DFT results

ordered Zr0.25Ti0.75O2 in C222, No. 21
functional: PBEsol
mean distance from Zr to its 6 nearest neighbours: 2.065 Å